{"compound": "NaBrF2", "space_group": "P63/mmc", "system": "-1% uniaxial strain along [0001]", "method": "PBEsol", "softest optical mode frequency at q = 0 (negative if unstable) [cm^-1]": -34.94, "orientationally averaged electronic relative permittivity ε_r,∞": 2.442, "orientationally averaged refractive index in the long-wavelength limit": 1.563, "optical birefringence (extraordinary minus ordinary)": 0.257}